second intermediate in the aqueous cleavage of the Si-O bond of SiF2-O in the ring SiF2O(SiH2O)2 (a cluster model of strained SiO2) by H3PO4, 3 further explicit waters, etchant at 1 mol/L, associative path; at this point: adduct | ωB97M-V/SMD//B3LYP-D4 | Wiberg bond order between the central Si and the leaving O: 0.34 | q$_{IAO}$(central Si): 2.00 e | IAO atomic charge on the departing O atom: -0.86 e